[LAK on r²SCAN geometries] In-Ga-Zn oxide (amorphous, 1:4:1 metal atomic ratio), O atom (bonded to 2 Ga; 2.99 Å from the defect) at an O vacancy (charge +2; the missing O was bonded to 2 Ga and 1 Zn; nearest metals Ga at 2.1 Å, Ga at 2.4 Å, Ga at 2.8 Å, Ga at 3.0 Å and Zn at 3.2 Å) (remark: such values missed their lab check; a learned potential made the glass; the sign means little, as η is near 1): ¹⁷O NMR quadrupolar coupling parameter C_Q = 4.47 MHz
[r²SCAN+rVV10] adsorbate-free m-ZrO2(-111), ligand transfer O* + PCl3 → O-PCl2* + Cl*, which hands Cl to a top Zr atom (originally bonded to 6 O), 1.33 nm² slab cell: zero-point correction to the adsorption energy before reaction = 0.02 eV
[DD-PBE0 on HSE06 geometries] m-HfO2, complex of a N dopant on an O site and a Sc dopant on a Hf site, charge -1, spin 1/2, on the O site with 4 Hf at a mean 2.20 Å, about C1 symmetry, nucleus: O with 2 Hf at 2.04 to 2.10 Å and 1 Sc at 2.07 Å, 2.63 Å from the atom with the most spin, mean of 2 alike (remark: this charge is never the stable one; the sign means little, as η is near 1): oxygen-17 quadrupole coupling constant (QCC) = -0.93 MHz
[PBEsol] Ta(110) with no preadsorbed species, band of the C-C stretch of CH bonded to two C and Ru (the lower in wavenumber of 2 such; one mode per cell) at the reacting site after the step RuCp2 → Ru(C5H5)* + C5H5*, 1.2 nm² per periodic cell (remark: the product may have lower forms): ⟨d⟩ of the stretching bonds = 1.427 Å
[RPBE//r²SCAN+rVV10] hydroxylated rutile SnO2(110) bearing 4.7 terminal and 4.7 bridging OH nm⁻², in which Br has replaced 0.8 OH nm⁻², reaction OH(surface) + 1/2 Br2(g) → Br(surface) + 1/2 O2(g) + 1/2 H2(g), 1.29 nm² slab cell (remark: not checked against measurements; sensitive to the slab's thickness): coverage-averaged reaction energy, 0 → this coverage = 1.52 eV
[r²SCAN+rVV10] (101)-oriented alpha-cristobalite SiO2 with 4.9 Q3 Si-OH surface sites per nm², loss peak (mostly the O-H stretch of hydrogen-bonded OH bonded to Hf and Si) in the infrared difference spectrum (after less before, reacting groups only, field normal to the surface, 20 cm-1 line width) of the step O-HfI3* + NH3 → O-HfI2(NH2)* + HI (earlier: HfI4 binds at O-H and loses I as HI), 1.6 nm² per periodic cell (remark: such values missed their lab check in r2SCAN+rVV10; the product may have lower forms): harmonic wavenumber = 3491 1/cm
[HSE06] PbZrO3 (Pbam), Ce dopant on a Zr site (remark: this charge state isn't settled): nearest-neighbour Ce–O distance, charge state +4 = 2.08 Å, off-center distance of the Ce dopant, charge state +4 = 0.12 Å, nearest-neighbour Ce–O distance, charge state 0 = 2.15 Å, off-center distance of the Ce dopant, charge state 0 = 0.01 Å, nearest-neighbour Ce–O distance, charge state -1 = 2.25 Å, off-center distance of the Ce dopant, charge state -1 = 0.06 Å
[harmonic transition-state theory on RPBE//rev-vdW-DF2] reaction Ru(CH2CHCHCH2)(PhEt)* + O* → Ru(PhEt)* + CH2CHCHCH2O* on Ru(0001) precovered with 7.5 O per nm², 1.59 nm² cell, PhEt: ethylbenzene (remark: an adsorbate's ring lies on the surface, and has nearly left its metal; an adsorbed state may be short-lived; the barrier may be far too high, as the path may not begin at the reactant's lowest pose; only an estimate, as no saddle converged; may be too fast, as any rise to the separated fragments isn't counted): lg(kf/s⁻¹) at 200 °C, site-normalised, unit coverages = -4.8, lg(kf/s⁻¹) at 300 °C, site-normalised, unit coverages = -1.5, lg(kf/s⁻¹) at 400 °C, site-normalised, unit coverages = 0.8
[r2SCAN] a-InGaO (In:Ga = 1:2), O atom (bonded to 3 In and 1 Ga; 3.66 Å from the defect) at an O vacancy holding two H (charge 0; as two H on metals; the missing O was bonded to 3 Ga; nearest metals Ga at 1.9 Å, Ga at 2.3 Å, Ga at 2.4 Å, Ga at 2.9 Å and Ga at 3.0 Å) (remark: not checked against measurements; a learned potential made the glass; with the core hole its sign may differ): initial-state oxygen 1s core-electron binding energy minus its mean value in the film without defects = -0.04 eV, defect-induced initial-state shift in the O 1s binding energy of the same atom = -0.08 eV
[r2SCAN] wurtzite GaN, complex of a Be dopant on a Ga site and a Be interstitial, charge +1, Cs symmetry, atom: the defect's Be with the shorter distance to its nearest N, with 3 N and 1 Be as neighbours: on-site force constant along the stiffest axis (all other atoms fixed) = 27.3 eV/Å², second-largest eigenvalue of the single-atom Hessian (all other atoms frozen) = 8.12 eV/Å², minimum principal value of the onsite force-constant tensor Φii (all other atoms clamped) = 5.76 eV/Å²
[HSE06] alpha-quartz GeO2 (P3121), Mg(i) diffusion, path: the lowest for long-range travel along one line, charge +2 (remark: a rival form or path lies close; not checked against measurements): lowest eigenvalue of the saddle-point elastic dipole tensor relative to the orientation-averaged ground state (positive for lattice expansion) = -2.7 eV, ΔP2 (ΔP1 ≤ ΔP2 ≤ ΔP3), principal values of the saddle-point elastic dipole minus the orientation-averaged ground-state dipole, positive = expansive = -0.7 eV, largest eigenvalue of ΔPij = Pij(saddle) − ⟨Pij(ground state)⟩ averaged over orientations (positive for lattice expansion) = 4.9 eV
[TASK] near-interface V_As plus S for Al2O3 on As-terminated In0.5Ga0.5As(001), at a depth of 1.1 Å in In0.5Ga0.5As, measured from interface 1 between its upper As-terminated (001) face and Al2O3 (remark: one site in one model; one charge is only metastable; includes a wider rearrangement of the stack; its depth differs with its charge; the same calculation in HSE06 missed its lab check): (+1/-1) charge transition level above the VBM of In0.5Ga0.5As = 1.30 eV